First-principles data

FeIrAl2(1 1 0) surface in Fm-3m, #225, 6.2 Å thick layer by PBEsol => ⟨d_NN⟩ 2.513 angstrom, vertical distance between the film's topmost and bottommost nuclei 4.365 angstrom, shortest interatomic distance d_min 2.476 angstrom